Simulation summary

Task: estimate the r2SCAN+U result for TlPuV2O8 (C2/m).
Answer: volume 18.0 Å³/atom

Task: estimate the r2SCAN result for SrNi2Ge (P63/mmc).
Answer: volume 19.0 Å³/atom

Task: estimate the r2SCAN result for Y2Pt4AlSi3 (P-4m2).
Answer: volume 17.4 Å³/atom

Task: estimate the r2SCAN+rVV10 result for As₆Si₂Sr₅ (Pbam, No. 55).
Answer: volume 26.8 Å³/atom